formula & symmetry & theory & magnetic moment per atom [μ_B/atom] \\
\hline
LiTi2S4 & C2/m & DFT-r2SCAN & 0.0 \\